Calculated properties

1. reaction Ru(C6H6)(chd)* → Ru(cyclo[CH2CHCHCHCHCH])(C6H6)* + H* on Ru(10-15) precovered with 5.9 CO per nm², 1.69 nm² cell, chd: 1,3-cyclohexadiene: harmonic transition-state theory on r2SCAN+rVV10//rev-vdW-DF2 (remark: the same calculation in rev-vdW-DF2 missed its lab check on clean surfaces' barriers; any barrier to entering the layer is left out; may be too fast, as any rise to the separated fragments isn't counted) base-10 logarithm of the reaction probability per incident gas molecule at 300 °C, if not blocked by the layer 0.0
2. the reaction Zn(C2H5)2* → Zn(C2H5)* + C2H5* on Mo(110) precovered with 2.3 acac per nm², 1.75 nm² cell, acac: acetylacetonate: harmonic transition-state theory on RPBE//rev-vdW-DF2 (remark: the layer has a lower arrangement that the search missed; may be too fast, as any rise to the separated fragments isn't counted) base-10 logarithm of the reaction probability per incident gas molecule at 300 °C, if not blocked by the layer -12.4